## α-cristobalite SiO2(101) with 4.9 single silanols per nm², band of the O-H stretch of hydrogen-bonded OH bonded to Si (one mode per cell) at the reacting site after the step O-MoOCl3* + NH3 → O-MoOCl2(NH2)* + HCl (earlier: MoOCl4 binds at O-H and loses Cl as HCl), 1.6 nm² cell
DFT-PBEsol results
remark: not checked against measurements; the product may have lower forms; rough, from few k-points
infrared intensity (per cell, summed over both in-plane directions): 1200 km/mol

## pristine Si(100) in the p(2×2) asymmetric-dimer structure, band of the skeletal bend at N bonded to two C, Hf and Si (mixed with the skeletal bend at Si bonded to N and three Si; Hf-N stretch of N bonded to two C, Hf and Si; one mode per cell) at the reacting site after the step Hf(NEtMe)4 → Hf(NEtMe)3* + NEtMe*, 1.2 nm² surface cell
r2SCAN+rVV10 results
remark: not checked against measurements; the product may have lower forms
infrared intensity (per cell, field normal to the surface): 0.1 km/mol

## β-Si₃N₄(0001) surface terminated with 6.0 NH₂ and 6.0 NH per nm², band of the bend of NH bonded to two Si (mixed with the antisymmetric Si-N stretch of NH bonded to two Si; the 2nd highest in wavenumber of 3 such; one mode per cell) at the reacting site after the step N-H* + HfI4 → N-HfI3* + HI, 1.5 nm² surface cell
DFT-PBEsol results
remark: not checked against measurements; the product may have lower forms; rough, from few k-points
infrared intensity (per cell, summed over both in-plane directions): 360 km/mol

## bare W(110), band of the bend of CH bonded to two C and three W (mixed with the bend of CH bonded to two C and W; the highest in wavenumber of 3 such; one mode per cell) at the reacting site after the step RuCp2 → Ru(C5H5)* + C5H5*, 1.1 nm² cell
rev-vdW-DF2 results
remark: not checked against measurements; the product may have lower forms
infrared intensity (per cell, field normal to the surface): 0.0 km/mol